Simulation summary

When MnP-type NiSi [Pnma] (+1.5% biaxial strain in the (001) plane) is calculated with PET-OMat-S (machine-learned potential), the E<sub>strain</sub> is 3.894 meV atom⁻¹ and the half-trace of the in-plane stress tensor (compression negative) is 3.333 GPa.